DFT results

According to r²SCAN+rVV10, a neutral Zr-on-Ru antisite in ZrRu2Sn (P4/mmm) (32-atom cell, from the pure elements) has a formation energy of 2.1 eV. According to MACE-MPA-0 (machine-learned potential), ordered ZrMoSi0.75Ge0.25 (Pm) has a bulk modulus of 186 GPa. According to optB86b-vdW, HfZrMoGe2 (Cmmm) has a density of states within about 0.4 eV of the Fermi level of 0.369 states/eV per atom. According to DFT-PBEsol, the neutral point defect Va_Cd (site 5 of 6) in ordered CdSe0.5Te0.5 (Pmm2) (24-atom cell) (remark: doubtful) has a net spin moment of the cell of 0.275 μB and a largest spin moment on one atom of 0.035 μB.